DFT results

V_O with 2 added H near the m-HfO2(001)/a-SiO2 interface, within monoclinic HfO2, 0.5 Å away from interface no. 2; TASK (remark: one site in one model; a metastable level in HSE06; the passivant doesn't stay bonded at the defect; a nearby site is lower; a lower state of another sort isn't counted; includes a wider rearrangement of the stack; the same calculation in HSE06 missed its lab check); height of the +4/+3 charge-state transition level above the valence band maximum of monoclinic HfO2 2.32 eV; height of the +3/+2 charge-state transition level above the valence band maximum of monoclinic HfO2 1.25 eV